First-principles data

* silicon-I, In at a substitutional site adjacent to Te at a substitutional site (In_{Si}–Te_{Si}), charge 0, spin 1/2, about C3v symmetry, nucleus: Si with 3 Si at 2.33 to 2.34 Å and 1 Te at 2.61 Å, with the most spin, mean of 3 alike: DD-PBE0 on HSE06 geometries (remark: the cell is far too small for this state; the isotropic part lacks core polarization) isotropic ²⁹Si hyperfine coupling a -9.35 MHz, axial ²⁹Si hyperfine coupling b (A∥ = a + 2b) -8.14 MHz
* 4H-silicon carbide, B dopant on a Si site adjacent to a vanadium dopant on a Si site, 4H polytype, charge -1, spin 1/2, on the hexagonal site of Si and the quasi-cubic site of Si, about C1 symmetry, nucleus: Si with 4 C at 1.87 to 1.90 Å, 3.2 Å from the atom with the most spin: HSE06 hybrid DFT (remark: the isotropic part lacks core polarization) isotropic ²⁹Si hyperfine coupling a -25.9 MHz, axial ²⁹Si hyperfine coupling b (A∥ = a + 2b) -1.78 MHz
* beta-silicon nitride in P63/m, no. 176, Hf dopant on a Si site adjacent to a Si-on-N antisite defect (Hf_{Si}–Si_{N}), charge 0, spin 1/2, on the N site with 3 Si at a mean 1.74 Å, about C1 symmetry, nucleus: Si with 1 N at 2.03 Å and 2 Si at 2.34 to 2.35 Å, part of the defect and with the most spin: PBEsol on HSE06 geometries (remark: the isotropic part lacks core polarization) isotropic ²⁹Si hyperfine coupling a -125 MHz, axial ²⁹Si hyperfine coupling b (A∥ = a + 2b) -51.3 MHz
* disilicon dinitride oxide in Cmc21, no. 36, C dopant on a N site adjacent to a N-on-O antisite defect (C_{N}–N_{O}), charge -1, spin 1/2, about C1 symmetry, nucleus: Si with 1 O at 1.63 Å, 2 N at 1.72 to 1.74 Å and 1 C at 1.79 Å, 1.79 Å from the atom with the most spin: HSE06 hybrid DFT (remark: the isotropic part lacks core polarization) isotropic ²⁹Si hyperfine coupling a 37.7 MHz, axial ²⁹Si hyperfine coupling b (A∥ = a + 2b) -1.65 MHz